Computed values

crystal  space group  case  theory  remark  result
H at an interstitial site in amorphous In-W-Zn oxide (In:W:Zn = 3:1:2 at. ratio)  -  mean over samples  r²SCAN + transition-state theory  a learned potential made the glass; the activation energy is too high, to judge by measurements on In-Ga-Zn oxides  log10 of the defect's diffusivity in cm²/s (charge +1, at 100 °C) -17.9; log10 of the defect's diffusivity in cm²/s (charge +1, at 200 °C) -14.6; log10 of the defect's diffusivity in cm²/s (charge +1, at 300 °C) -12.4; log10 of the defect's diffusivity in cm²/s (charge +1, at 400 °C) -10.8
amorphous HfO2 surface carrying 6.7 × 10¹⁴ OH/cm²  -  band of the O-H stretch of OH bonded to Hf (one mode per cell) at the reacting site before the step O-H* + HfCl4 → O-HfCl3* + HCl, 1.2 nm² cell  GGA-PBEsol  such values missed their lab check in r2SCAN+rVV10; one small patch, and a learned potential made the glass  harmonic wavenumber 3747 cm-1
molybdenum (Mo)  Im-3m  random substitution of molybdenum by zirconium, 3.0 per 100 lattice sites  GGA-PBEsol  -  root-mean-square displacement of the atoms from their lattice sites 0.03 Å; largest principal strain against the perfect crystal at equal volume (in any cell, uncertain by up to 2 points) 0.1 %
non-crystalline In-Zn oxide of metal composition In:Zn = 2:1  -  In atom (bonded to 6 O; to 5 O without the defect; 2.69 Å from the defect) at an O vacancy holding two H (charge +2; as one H on metal and a hydroxyl; the missing O was bonded to 3 In and 1 Zn; nearest metals In at 2.1 Å, In at 2.1 Å, In at 2.6 Å, Zn at 2.9 Å and In at 3.2 Å)  LAK on r²SCAN geometries  such values missed their lab check, which had only other elements; a learned potential made the glass  quadrupole coupling C_Q of ¹¹⁵In 288 MHz
monoclinic ZrO2  P21/c  Ru on Zr's site, charge 0, spin 1, about C1 symmetry, nucleus: Zr with 7 O at 2.06 to 2.30 Å, 3.34 Å from the atom with the most spin  HSE  not checked against measurements  quadrupole coupling eQVzz/h of ⁹¹Zr -26.4 MHz; field-gradient asymmetry η 0.25
divanadium nitride (V2N)  P-31m  Sn(N), the lowest of the inequivalent sites  r²SCAN  not checked against measurements  solution energy (against bulk Sn and N2) 9.21 eV
dicobalt hexacarbonyl tert-butylacetylene adsorbed on Ge(100)-(2×1), with one Cl on each dimer atom  -  coverage 0.78 per nm², intact  rev-vdW-DF2//r²SCAN+rVV10  not checked against measurements  adsorption energy (negative if bound) -0.54 eV
wet-etch step in which F⁻ cleaves the Si-O bond of Si(CH2OH)(OH)2-OSiH3, a cluster representing a low-κ film or a silane monolayer, in aqueous solution  -  3 further explicit waters, etchant at 1 mol/L, associative path  r²SCAN-D4/SMD//B3LYP-D4  this method missed its lab check  Gibbs energy barrier at 25 °C (largest rise from the reactants or any minimum reached first) 43.2 kJ/mol; log10 of the Eyring rate per bond in s⁻¹ (25 °C, 1 mol/L of etchant) 5.2
amorphous Ga-Zn oxide (Ga:Zn = 1:1)  -  H atom (neighbours Ga at 1.55 Å (which has 3 O); nearest O at 2.54 and 2.73 Å) at an O vacancy holding one H (charge 0; as H on metal; the missing O was bonded to 2 Ga and 1 Zn; nearest metals Ga at 1.8 Å, Ga at 1.8 Å, Ga at 3.5 Å, Zn at 3.6 Å and Zn at 3.6 Å)  HSE06 on r²SCAN geometries  not checked against measurements; a learned potential made the glass; this form is never the stable one in HSE06  isotropic ¹H hyperfine coupling 122 MHz; principal ¹H hyperfine value (smallest in size) 115 MHz; principal ¹H hyperfine value (middle in size) 117 MHz; principal ¹H hyperfine value (largest in size) 133 MHz
theta-alumina  C2/m  (Mg(Al)–Si(Al)) defect complex, charge +1, spin 1/2, on the Al site with 4 O at a mean 1.77 Å and the Al site with 6 O at a mean 1.93 Å, about C1 symmetry, nucleus: Al with 4 O at 1.73 to 1.83 Å, 1.83 Å from the atom with the most spin  DD-PBE0 on HSE06 geometries  HSE06, which gave the structure, may spread the hole too far; the isotropic part lacks core polarization  isotropic ²⁷Al hyperfine coupling a -23.6 MHz; axial ²⁷Al hyperfine coupling b (A∥ = a + 2b) 1.40 MHz
zirconium disulfide (ZrS2)  P-3m1  1T polytype, in shear on (0001) along [1-100], other stresses relaxed  rev-vdW-DF2  the indices depend on the axes' setting, which may be turned 180° about c from the usual one  true shear stress (at 1.4% shear strain) 0.14 GPa; true shear stress (at 3.5% shear strain) 0.30 GPa; true shear stress (at 7% shear strain) 0.47 GPa; true shear stress (at 8.8% shear strain) 0.50 GPa; true shear stress (at 10.5% shear strain) 0.49 GPa; true shear stress (at 14% shear strain) 0.41 GPa
gas-phase GaHF2 + BH3 ligand-exchange product complex before dissociation into GaH2F and BH2F  -  singlet  PBE0-D3(BJ)//ωB97X-D3(BJ)  not checked against measurements  enthalpy at 298 K relative to the separated reactants -149.6 kJ/mol